aqueous-phase scission of the silicon–oxygen bond in Si(OH)3-OSiH3 (a molecular model for SiO2) by the OH⁻ ion (no further explicit waters, etchant at 1 mol/L, associative path) was studied in PBE0-D3(BJ)/SMD//B3LYP-D4 (remark: this method missed its lab check; with so few waters the separated reactants lie too high, so the etchant seems too reactive), where its largest free energy barrier at 25 °C measured from the reactants or any preceding minimum equals 58.7 kJ/mol and its log10 of the Eyring rate constant per bond (s⁻¹) at 25 °C and 1 M etchant equals 2.5.

Within ωB97M-V/C-PCM//B3LYP-D4, the aqueous cleavage of the Si-Si bond of Si(GeH3)2(OH)-SiH3 (a cluster model of SiGe) by water (3 further explicit waters, in pure water, an alternative to the lowest path found, associative path) (remark: this method missed its lab check) is found to have a largest free energy barrier at 25 °C measured from the reactants or any preceding minimum of 120.8 kJ/mol.

F⁻ attack on a Ge(OH)2F-SiH3 cluster representing SiGe with Ge–Si bond rupture in aqueous medium (3 further explicit waters, etchant at 1 mol/L, an alternative to the lowest path found, associative path) was studied in ωB97M-V/C-PCM//B3LYP-D4 (remark: this method missed its lab check; ωB97M-V's barriers for Ge and SiGe are far above those from measured etch rates), where its largest free energy barrier at 25 °C measured from the reactants or any preceding minimum equals 152.2 kJ/mol.

aqueous-phase Sc–O bond scission by HF + H3O⁺ in the Sc2O3 model cluster Sc(OH)2(H2O)-OSc(OH)2(H2O) (3 further explicit waters, etchant at 1 mol/L, its parts already together, an alternative to the lowest path found, a path on which the metal first binds the new group) was studied in LC-ωPBE-D3(BJ)/SMD//B3LYP-D4 (remark: this method missed its lab check; the metal has fewer neighbors than in many solids, so may react far more easily than its film; the metal may hold too few waters; ωB97M-V's barriers on metals are below measured ones; forms with a further bridge, which can be much lower, were left out), where its largest free energy barrier at 25 °C measured from the reactants or any preceding minimum equals 59.2 kJ/mol.

Within LC-ωPBE-D3(BJ)/SMD//B3LYP-D4, Ge–Si bond oxidation by aqueous H2O2/NH3 in the GeH2(SiH3)-SiH3 cluster model of SiGe (3 further explicit waters, etchant at 1 mol/L, its parts already together, multistep oxidation) (remark: this method missed its lab check; the vibrations don't confirm a saddle; ωB97M-V's barriers for Ge and SiGe are far above those from measured etch rates) is found to have a largest free energy barrier at 25 °C measured from the reactants or any preceding minimum of 102.9 kJ/mol and a log10 of the per-bond transition state theory rate in s⁻¹ at 25 °C with 1 M preformed etchant complex of -5.2.

Within DLPNO-CCSD(T)/CBS//B3LYP-D4 plus ωB97M-V/SMD solvation, the aqueous cleavage of the Si-N bond of Si(NH2)2(OH)-NHSiH3 (a cluster model of silicon nitride) by OH⁻ (3 further explicit waters, etchant at 1 mol/L, an alternative to the lowest path found, associative path) (remark: this method missed its lab check; ωB97M-V's Si-N barriers are far below those from measured etch rates) is found to have a largest free energy barrier at 25 °C measured from the reactants or any preceding minimum of 71.4 kJ/mol.

the aqueous cleavage of the Zn-O bond of Zn(OH)(H2O)2-OZn(OH)(H2O)2 (a cluster model of an oxide of In, Ga, Zn or Sn, such as IGZO or ITO) by acetic acid (3 further explicit waters, etchant at 1 mol/L, a path on which the metal first binds the new group) was studied in ωB97M-V/SMD//B3LYP-D4 (remark: this method missed its lab check; the metal has fewer neighbors than in many solids, so may react far more easily than its film; the metal may hold too few waters; ωB97M-V's barriers on metals are below measured ones; forms with a further bridge, which can be much lower, were left out), where its largest free energy barrier at 25 °C measured from the reactants or any preceding minimum equals 30.1 kJ/mol and its log10 of the Eyring rate constant per bond (s⁻¹) at 25 °C and 1 M etchant equals 7.5.

hydrolysis of the Al–O bond in the Al2O3 cluster model Al(OH)2(H2O)-OAl(OH)2(H2O) by H2O in aqueous solution (3 further explicit waters, in pure water, hydrolysis) was studied in DLPNO-CCSD(T)/CBS//B3LYP-D4 plus ωB97M-V/SMD solvation (remark: this method missed its lab check; the metal has fewer neighbors than in many solids, so may react far more easily than its film; the metal may hold too few waters; ωB97M-V's barriers on metals are below measured ones; forms with a further bridge, which can be much lower, were left out), where its largest free energy barrier at 25 °C measured from the reactants or any preceding minimum equals 38.4 kJ/mol and its decadic logarithm of the Eyring–Polanyi rate per bond in s⁻¹ at 25 °C in neat water equals 6.1.